Compound  Space group  System  Functional  Remark  Surface formation energy [J m⁻²]  observed
GeSiO4  Pmn21  (100) surface, 8.4 Å film  LDA  doubtful: it includes the strain energy of another functional's geometry  2.71  -
trigonal Hg2ZnS2Se  P3m1  (11-20) face, 4.2-Å-thick slab  PBE  -  0.10  -
orthorhombic KO4Cl  -  (001) face, 3.6-Å-thick slab  PET-MAD-S 1.6+D3(BJ) (machine-learned potential)  -  0.24  -
trigonal ordered Mg0.5Cd0.5Te  P3m1  (11-20) face, 4.6-Å-thick slab  WC  doubtful: it includes the strain energy of another functional's geometry  0.31  -
cubic Sn  Fm-3m  (111) face, 13.7-Å-thick slab  PBE  -  0.28  Sn (I41/amd): mean surface energy = 0.685 J/m² (in Sn vapour, wire stretching)
HfTiGe2Si2  C2  (100) surface, 8.7 Å film  PBE  doubtful: it includes the strain energy of another functional's geometry  1.50  -
cubic LaB6  Pm-3m  (111) face, 11.9-Å-thick slab  PBE  doubtful: it includes the strain energy of another functional's geometry  1.55  -
orthorhombic ScTaB2  Pmn2_1  (100) face, 7.8-Å-thick slab  PET-OMAD-S (machine-learned potential)  -  2.92  -
ThCr2Si2-type BaPd2As2  I4/mmm  (100) surface, 8.9 Å film  PBEsol  -  0.77  -
cassiterite (SnO2)  -  (110) face, 16.8-Å-thick slab  LDA  doubtful: it includes the strain energy of another functional's geometry  1.38  -
orthorhombic MnWSi2  Amm2  (010) face, 9.0-Å-thick slab  PBE  doubtful: it includes the strain energy of another functional's geometry  2.61  -
Pb3Cd2SeTe4  R-3m  (11-20) surface, 8.8 Å film  MACE-MPA-0 (machine-learned potential)  -  0.10  -
triclinic MgAl4  P-1  (010) face, 18.8-Å-thick slab  PBE  doubtful: it includes the strain energy of another functional's geometry  0.87  -
2H delafossite CuInO2  -  (11-20) face, 5.0-Å-thick slab  r²SCAN+D3(BJ)  doubtful: it includes the strain energy of another functional's geometry  1.26  -
Cr  Im-3m  (110) surface, 4.0 Å film  MACE-MPA-0 (machine-learned potential)  -  2.79  Cr (Im-3m): mean surface energy = 2.3 J/m² (solid at melting point)
orthorhombic AuCuSn2  Pnnm  (010) face, 7.3-Å-thick slab  PET-OMat-S (machine-learned potential)  -  0.57  -
GeSiN2O  P21  (100) surface, 9.6 Å film  PW91  doubtful: it includes the strain energy of another functional's geometry  1.67  -
2H-CuGaO2  P63/mmc  (11-20) surface, 7.6 Å film  PBE  -  0.90  -
monoclinic ordered Hf0.5Zr0.5O2  P2_1/m  (010) face, 5.4-Å-thick slab  PBE  -  1.59  -
tetragonal GeO2  P4_32_12  (100) face, 5.0-Å-thick slab  vdW-DF-cx  -  0.61  -
trigonal TaNbC  P3m1  (11-20) face, 7.8-Å-thick slab  PBE  doubtful: it includes the strain energy of another functional's geometry  3.21  -
gamma-CuI  -  (110) face, 10.6-Å-thick slab  PBEsol  -  0.16  -
rhombohedral ordered Cd0.2Zn0.8Te  R3m  (11-20) face, 8.7-Å-thick slab  PBEsol  -  0.30  -
LiI  Fm-3m  (110) surface, 17.0 Å film  PBEsol+D3  -  0.45  -